Q: What does r²SCAN give for oxygen at the Σ7 (321)[-111] symmetric tilt grain boundary in fcc rhodium (ground-state interstitial site, Γ = 1/0.81 atoms/nm²) (remark: this method missed its lab check)?
A: The segregation energy from an interstitial site in bulk Rh (negative if bound) is -1.00 eV.

Q: What does RPBE give for H at the Rh/TiN coincidence phase boundary with (111) planes facing each other and Ti-terminated TiN (one impurity atom per 1.00 nm², near-coincidence match of 16:13 surface cells, in-plane rotation 13.9°, misfit accommodated by straining TiN -0.4% and -0.4%) (remark: not checked against measurements; an idealized interface, with no sites tried inside the TiN)?
A: The segregation energy from an interstitial site in bulk Rh (negative if bound) (most stable site) is -0.28 eV.

Q: What does r²SCAN give for O at the coincidence interface of Rh(111) with Ta-terminated WC-type TaN(0001) (most stable interstitial site, one solute atom per 1.00 nm², matched at 16:13 surface cells, rotated by 13.9°, TaN strained by 1.5% and 1.5%) (remark: not checked against measurements; an idealized interface, with no sites tried inside the TaN)?
A: The segregation energy from an interstitial site in bulk Rh (negative if bound) is -3.69 eV.

Task: estimate the r²SCAN result for nitrogen at the coincidence-lattice interface of rhodium (111) with the oxygen-terminated (0001) face of α-quartz SiO2 (preferred interstitial site, one solute in every 0.81 nm², 13:4 surface cells coincident, 13.9° twist, SiO2 lattice strained by -1.5% and -1.5%) (remark: not checked against measurements; an idealized interface, with no sites tried inside the SiO2).
Answer: segregation energy from an interstitial site in bulk Rh (negative if bound) -0.96 eV

Task: estimate the RPBE result for N at the coincidence interface of Rh(111) with Si-terminated 3C-SiC(111) (one solute atom per 0.75 nm², matched at 4:3 surface cells, rotated by 30°, SiC strained by 0.7% and 0.7%) (remark: not checked against measurements; an idealized interface, with no sites tried inside the SiC).
Answer: segregation energy from an interstitial site in bulk Rh (negative if bound) (most stable site) -0.93 eV

Q: What does GGA-PBEsol give for N at the Rh(111)/Ti(0001) coincidence interface (areal solute density 1/1.00 nm⁻², commensurate 16:13 surface cells, θ = 13.9°, ε(Ti) = 1.6%, 1.6%) (remark: not checked against measurements; an idealized interface, with no sites tried inside the Ti; a lower, rearranged form isn't counted)?
A: The segregation energy from an interstitial site in bulk Rh (negative if bound) (most stable site) is -3.51 eV.

Task: estimate the GGA-PBEsol result for H at the coherent interface of Rh(111) with Ru(0001) (one solute atom per 0.75 nm², matched at 1:1 surface cells, rotated by 0°, Ru strained by -0.6% and -0.6%) (remark: not checked against measurements; an idealized interface, with no sites tried inside the Ru).
Answer: segregation energy from an interstitial site in bulk Rh (negative if bound) (most stable site) -0.04 eV

Task: estimate the GGA-PBEsol result for O at the Rh/β-Si3N4 coincidence phase boundary, (111) plane of Rh against (0001) plane of β-Si3N4 (one impurity atom per 1.56 nm², near-coincidence match of 25:3 surface cells, in-plane rotation 30°, misfit accommodated by straining Si3N4 2% and 2%) (remark: not checked against measurements; an idealized interface, with no sites tried inside the Si3N4).
Answer: segregation energy from an interstitial site in bulk Rh (negative if bound) (most stable site) -2.51 eV

Q: What does r²SCAN give for B at the coincidence-site interface formed by Rh(111) and wurtzite-type AlN(000-1) with N termination (on the most loosely packed Rh site, 0.75 nm²/solute, 4:3 matched surface cells, rotated 30°, AlN strained by -0.1%/-0.1%) (remark: not checked against measurements; an idealized interface, with no sites tried inside the AlN)?
A: The segregation energy from an interstitial site in bulk Rh (negative if bound) is -0.13 eV.

Task: estimate the r2SCAN+rVV10 result for O at the coincidence interface of Rh(111) with two sheets of graphene (one solute atom per 0.81 nm², matched at 13:16 surface cells, rotated by 13.9°, graphene strained by -1.6% and -1.6%) (remark: not checked against measurements; an idealized interface, with no sites tried inside the graphene).
Answer: segregation energy from an interstitial site in bulk Rh (negative if bound) (most stable site) -3.02 eV